Simulation summary

ferroelectric SBT, Ta-site Ba by DD-RSH-CAM -> transition level above valence band (+1/-1) 1.64 eV, transition level below conduction band (+1/-1) 2.79 eV, transition level above valence band (-1/-3) 2.28 eV, transition level below conduction band (-1/-3) 2.16 eV
reaction Ir(hfac)(CO)2* → Ir(CF3C(O)CC(CF3)O)(CO)2* + H* on Ir(111) precovered with 4.3 C2H5 per nm², 1.61 nm² cell, hfac: hexafluoroacetylacetonate by RPBE//rev-vdW-DF2 (remark: the barrier may be too high, as the path starts above the reactants' lowest state; the reactant is unbound in this method, so this means little) -> activation barrier from the adsorbed reactant 2.29 eV